When normal spinel magnesium orthostannate (Fd-3m) is calculated with HSE, the calculated band gap is 3.8 eV.
We ran r²SCAN on the (116) surface plane of Ca2Pt7HgP3 (I-4m2) and found that its surface energy is 1.0 J/m2.
When the (0001) surface of rhombohedral BiAlO3 (R3c) is calculated with r2SCAN+rVV10, the surface energy is 1.5 J/m2.
When the (106) surface plane of beta-tellurium dioxide is calculated with r2SCAN+D4, the surface energy is 0.3 J/m2.
When the (001) surface of Ca2Ni3Ga5 (Ibam) (slab: large) is calculated with RPBE, the adsorption energy of CO by RPBE is -1.55 eV.
When Nb2Ru3Sn2 (R3m) is calculated with r²SCAN, the calculated band gap is 0.3 eV.
We ran r²SCAN on NaIrGe (Pnma) and found that its formation energy is -0.3 eV/atom.
When Sc3GaO6 (P1) is calculated with r²SCAN, the volume is 11 Å³/atom.
When ScMoO4 (Pbcn) is calculated with r²SCAN, the calculated band gap is 0.3 eV.
When the (210) surface of ZrSb2 (Pnma) is calculated with r²SCAN, the work function is 4.4 eV.
We ran r2SCAN+rVV10 on MgCd2Se3 (Cmc21) and found that its shear modulus is 15 GPa and its Young's modulus is 41 GPa.
We ran r2SCAN+rVV10 on the (401) surface plane of Sc5HfC4 (C2/m) and found that its work function is 3.4 eV.
When PbPo2 (I4/mcm) is calculated with r2SCAN+rVV10, the shear modulus is 15 GPa and the Young's modulus is 39 GPa.
When the (10-16) surface plane of Sc4SbS3 (P63/mmc) is calculated with r²SCAN, the surface energy is 0.9 J/m2.
We ran DD-r2SCANH with spin-orbit coupling on Mg3Zn12SnS16 (I-43m) and found that its calculated band gap is 2.3 eV.
When CaTcO3 (Pnma) is calculated with r²SCAN, the elongation of the equilibrium shape is 1, the flatness of the equilibrium shape is 1.08, the mean surface energy of the equilibrium shape is 1.595 J/m², the formation energy of a 5 nm particle is -2.287 eV per atom and the sphericity of the equilibrium shape is 0.95.